First-principles data

Calculations on TiNi2Cu (Pmmn, #59) (with lattice parameters ordered a < b) with HSE (remark: not checked against measurements) yield a ballistic conductance per area (across the (111) plane) of 0.619 ×10¹⁵ S/m² and a ballistic conductance per area (mean over all planes) of 0.629 ×10¹⁵ S/m².
Calculations on LiIrAl2 (Fm-3m, #225) with RPBE (remark: not checked against measurements) yield a ballistic conductance per area (across the (001) plane) of 0.872 ×10¹⁵ S/m², a ballistic conductance per area (across the (110) plane) of 0.860 ×10¹⁵ S/m², a ballistic conductance per area (across the (111) plane) of 0.849 ×10¹⁵ S/m² and a ballistic conductance per area (mean over all planes) of 0.864 ×10¹⁵ S/m².
Calculations on Chevrel-phase NaMo6Se8 (crystal structure from r2SCAN) with r²SCAN + spin-orbit coupling yield a ballistic conductance per area (across the (0001) plane) of 0.128 ×10¹⁵ S/m², a ballistic conductance per area (across the (10-10) plane) of 0.169 ×10¹⁵ S/m², a ballistic conductance per area (across the (11-20) plane) of 0.163 ×10¹⁵ S/m² and a ballistic conductance per area (across the (10-11) plane) of 0.146 ×10¹⁵ S/m².
With RPBE, we obtain for rock-salt TiN (Fm-3m, #225) (remark: not checked against measurements) a ballistic conductance per area (across the (001) plane) of 1.10 ×10¹⁵ S/m², a ballistic conductance per area (across the (110) plane) of 1.23 ×10¹⁵ S/m², a ballistic conductance per area (across the (111) plane) of 1.30 ×10¹⁵ S/m² and a ballistic conductance per area (mean over all planes) of 1.22 ×10¹⁵ S/m².
Calculations on Sc3GaC (Pm-3m, #221) (crystal structure from r2SCAN) with GGA-PBEsol (remark: its Fermi surface is small, so slight doping could change this greatly) yield a ballistic conductance per area (across the (001) plane) of 0.0298 ×10¹⁵ S/m², a ballistic conductance per area (across the (110) plane) of 0.0271 ×10¹⁵ S/m² and a ballistic conductance per area (across the (111) plane) of 0.0274 ×10¹⁵ S/m².
Calculations on Rh4Pb5 (Fmmm) (r2SCAN structure, axes a < b < c) with LAK yield a ballistic conductance per area (across the (111) plane) of 0.248 ×10¹⁵ S/m².
Calculations on ZrIr (Cmcm, #63) (r2SCAN-relaxed structure, a < c < b) with HSE yield a ballistic conductance per area (across the (111) plane) of 0.522 ×10¹⁵ S/m².
With r²SCAN, we obtain for BaAl2 (Fd-3m) (r2SCAN structure) a ballistic conductance per area (across the (001) plane) of 0.495 ×10¹⁵ S/m², a ballistic conductance per area (across the (110) plane) of 0.505 ×10¹⁵ S/m² and a ballistic conductance per area (across the (111) plane) of 0.506 ×10¹⁵ S/m².
Calculations on C49 HfSi2 (DFT-r2SCAN optimised structure, c_0 < a_0 < b_0) with r²SCAN yield a ballistic conductance per area (across the (001) plane) of 0.409 ×10¹⁵ S/m², a ballistic conductance per area (across the (100) plane) of 0.356 ×10¹⁵ S/m², a ballistic conductance per area (across the (010) plane) of 0.221 ×10¹⁵ S/m², a ballistic conductance per area (across the (110) plane) of 0.351 ×10¹⁵ S/m², a ballistic conductance per area (across the (101) plane) of 0.379 ×10¹⁵ S/m² and a ballistic conductance per area (across the (011) plane) of 0.402 ×10¹⁵ S/m².
Calculations on BaCu2Sb2 (P4/nmm) (r2SCAN structure) with GGA-PBEsol yield a ballistic conductance per area (across the (001) plane) of 0.185 ×10¹⁵ S/m², a ballistic conductance per area (across the (100) plane) of 0.480 ×10¹⁵ S/m², a ballistic conductance per area (across the (110) plane) of 0.418 ×10¹⁵ S/m², a ballistic conductance per area (across the (101) plane) of 0.452 ×10¹⁵ S/m² and a ballistic conductance per area (across the (111) plane) of 0.407 ×10¹⁵ S/m².
With r²SCAN, we obtain for Li2La2Ge3 (Cmcm) (r2SCAN structure, axes a < c < b) a ballistic conductance per area (across the (001) plane) of 0.118 ×10¹⁵ S/m², a ballistic conductance per area (across the (100) plane) of 0.113 ×10¹⁵ S/m², a ballistic conductance per area (across the (010) plane) of 0.0581 ×10¹⁵ S/m², a ballistic conductance per area (across the (110) plane) of 0.112 ×10¹⁵ S/m², a ballistic conductance per area (across the (101) plane) of 0.116 ×10¹⁵ S/m² and a ballistic conductance per area (across the (011) plane) of 0.113 ×10¹⁵ S/m².
With GGA-PBEsol, we obtain for TaRuSi (Ima2, #46) (DFT-r2SCAN optimised structure, c_0 < a_0 < b_0) a ballistic conductance per area (across the (001) plane) of 0.170 ×10¹⁵ S/m², a ballistic conductance per area (across the (100) plane) of 0.460 ×10¹⁵ S/m², a ballistic conductance per area (across the (010) plane) of 0.197 ×10¹⁵ S/m², a ballistic conductance per area (across the (110) plane) of 0.406 ×10¹⁵ S/m², a ballistic conductance per area (across the (101) plane) of 0.334 ×10¹⁵ S/m² and a ballistic conductance per area (across the (011) plane) of 0.185 ×10¹⁵ S/m².
With GGA-PBEsol, we obtain for NbNi3 (Pmmn) (r2SCAN structure, axes a < c < b) a ballistic conductance per area (across the (111) plane) of 0.564 ×10¹⁵ S/m².
With LAK, we obtain for epsilon-NiIn (crystal structure from r2SCAN) a ballistic conductance per area (across the (0001) plane) of 0.904 ×10¹⁵ S/m², a ballistic conductance per area (across the (10-10) plane) of 0.300 ×10¹⁵ S/m², a ballistic conductance per area (across the (11-20) plane) of 0.300 ×10¹⁵ S/m² and a ballistic conductance per area (across the (10-11) plane) of 0.696 ×10¹⁵ S/m².
With GGA-PBEsol, we obtain for polarite (PdBi) (geometry optimized at the r²SCAN level, axis convention b < a < c) a ballistic conductance per area (across the (111) plane) of 0.517 ×10¹⁵ S/m².
Calculations on AuPb2 (I4/mcm, #140) (crystal structure from r2SCAN) with HSE yield a ballistic conductance per area (across the (001) plane) of 0.462 ×10¹⁵ S/m², a ballistic conductance per area (across the (100) plane) of 0.502 ×10¹⁵ S/m², a ballistic conductance per area (across the (110) plane) of 0.521 ×10¹⁵ S/m², a ballistic conductance per area (across the (101) plane) of 0.477 ×10¹⁵ S/m² and a ballistic conductance per area (across the (111) plane) of 0.497 ×10¹⁵ S/m².
Calculations on hexagonal BaTiS3 (P63/mmc) (r2SCAN structure) with LAK (remark: its Fermi surface is small, so slight doping could change this greatly; it has a gap, or nearly one, in some functional, so may be no metal) yield a ballistic conductance per area (across the (0001) plane) of 0.00759 ×10¹⁵ S/m², a ballistic conductance per area (across the (10-10) plane) of 0.00830 ×10¹⁵ S/m², a ballistic conductance per area (across the (11-20) plane) of 0.00832 ×10¹⁵ S/m² and a ballistic conductance per area (across the (10-11) plane) of 0.00769 ×10¹⁵ S/m².
Calculations on Li13Sn5 (P-3m1, #164) (crystal structure from r2SCAN) with r²SCAN yield a ballistic conductance per area (across the (0001) plane) of 0.208 ×10¹⁵ S/m², a ballistic conductance per area (across the (10-10) plane) of 0.333 ×10¹⁵ S/m², a ballistic conductance per area (across the (11-20) plane) of 0.329 ×10¹⁵ S/m² and a ballistic conductance per area (across the (10-11) plane) of 0.324 ×10¹⁵ S/m².
Calculations on LaNi2Ge2 (I4/mmm) (r2SCAN structure) with r²SCAN yield a ballistic conductance per area (across the (001) plane) of 0.667 ×10¹⁵ S/m², a ballistic conductance per area (across the (100) plane) of 0.611 ×10¹⁵ S/m², a ballistic conductance per area (across the (110) plane) of 0.596 ×10¹⁵ S/m², a ballistic conductance per area (across the (101) plane) of 0.664 ×10¹⁵ S/m² and a ballistic conductance per area (across the (111) plane) of 0.632 ×10¹⁵ S/m².
Calculations on HfCuSi2 (P4/nmm, #129) (crystal structure from r2SCAN) with LAK yield a ballistic conductance per area (across the (001) plane) of 0.408 ×10¹⁵ S/m², a ballistic conductance per area (across the (100) plane) of 0.569 ×10¹⁵ S/m², a ballistic conductance per area (across the (110) plane) of 0.525 ×10¹⁵ S/m², a ballistic conductance per area (across the (101) plane) of 0.557 ×10¹⁵ S/m² and a ballistic conductance per area (across the (111) plane) of 0.526 ×10¹⁵ S/m².
With HSE, we obtain for L12 Al3Lu (remark: not checked against measurements) a ballistic conductance per area (across the (001) plane) of 0.577 ×10¹⁵ S/m², a ballistic conductance per area (across the (110) plane) of 0.571 ×10¹⁵ S/m², a ballistic conductance per area (across the (111) plane) of 0.546 ×10¹⁵ S/m² and a ballistic conductance per area (mean over all planes) of 0.568 ×10¹⁵ S/m².
With HSE, we obtain for NiPdTe (Pnma, #62) (r²SCAN geometry, b < c < a setting) a ballistic conductance per area (across the (111) plane) of 0.498 ×10¹⁵ S/m².
Calculations on WGe2 (Pnma) (r2SCAN structure, axes b < a < c) with HSE yield a ballistic conductance per area (across the (001) plane) of 0.0731 ×10¹⁵ S/m², a ballistic conductance per area (across the (100) plane) of 0.0689 ×10¹⁵ S/m², a ballistic conductance per area (across the (010) plane) of 0.0855 ×10¹⁵ S/m², a ballistic conductance per area (across the (110) plane) of 0.0827 ×10¹⁵ S/m², a ballistic conductance per area (across the (101) plane) of 0.0744 ×10¹⁵ S/m² and a ballistic conductance per area (across the (011) plane) of 0.0851 ×10¹⁵ S/m².
With r²SCAN, we obtain for Sc5Pd4Si6 (Immm, #71) (relaxed using the r2SCAN functional, a the shortest axis and c the longest) a ballistic conductance per area (across the (111) plane) of 0.253 ×10¹⁵ S/m².